First-principles data

At the harmonic transition-state theory on r2SCAN+rVV10//rev-vdW-DF2 level, the reaction CCHCCHO* → CCHCCO* + H* on Ru(10-11) (remark: the same calculation in rev-vdW-DF2 missed its lab check on barriers) shows a log10 of the forward rate constant in s⁻¹ (200 °C) of 7.0, a log10 of the forward rate constant in s⁻¹ (300 °C) of 8.0, a log10 of the forward rate constant in s⁻¹ (400 °C) of 8.8 and a log10 of the backward rate constant in s⁻¹ (300 °C, per site at unit coverages) of 5.4.
According to harmonic transition-state theory on RPBE//rev-vdW-DF2, the bond scission of adsorbed CH₂NH that gives CHNH* and H* on molybdenum (110) has a log10 of the forward rate constant in s⁻¹ (200 °C) of 10.0, a log10 of the forward rate constant in s⁻¹ (300 °C) of 10.6, a log10 of the forward rate constant in s⁻¹ (400 °C) of 11.0, a log10 of the backward rate constant in s⁻¹ (300 °C, per site at unit coverages) of 4.6 and a log10 of the reaction probability per collision from the gas (300 °C) of 0.0.